Computed values

hybrid DFT (HSE06) predicts that tetragonal NaZr₂N₃ (space group I4/mmm) has a theoretical direct band gap of 2.42 eV and a theoretical band gap in the presence of spin-orbit coupling of 2.38 eV.
DFT (r2SCAN) gives hexagonal LaTiClF₆ (space group P6₃/mmc) a mass per unit volume of 3.78 g/cc, an energy above the convex hull of competing phases of -13 meV atom⁻¹ and a cohesive energy of 5.49 eV/atom.
DFT (r2SCAN) gives trigonal MgB₂C₂ (space group P3̄m1) an atomic volume of 7.4 Å3/atom.
DFT (r2SCAN) gives In8Ge7O24(CO4) (space group Pm) a mass per unit volume of 5.71 g/cc, an energy above the convex hull of competing phases of 49 meV atom⁻¹ and a cohesive energy of 4.77 eV/atom.
DFT (r2SCAN) predicts that HgTiO3 (space group R-3) has an atomic volume of 12.4 Å3/atom.
DFT (r2SCAN) gives trigonal NiIr₁₁PtCdSn₁₂Bi₂ (space group P3m1) a mean surface energy of the equilibrium morphology of 0.64 J m-2, a proportion of the equilibrium particle surface occupied by the dominant facet type of 62 %, an ECS flatness of 2.94, an equilibrium crystal shape (ECS) elongation of 1, a Wulff crystal sphericity of 0.72 and a 5 nm particle formation energy of -0.077 eV/atom.
r2SCAN+U predicts that triclinic CuMg₄O₅(013̄) surface (space group P1̄) has a γ_surf of 1.02 J m-2.
hybrid DFT (HSE06) predicts that Re3MnGa2Al2Si4 (space group P4mm) has a theoretical direct band gap of 1.51 eV and a theoretical band gap in the presence of spin-orbit coupling of 0.94 eV.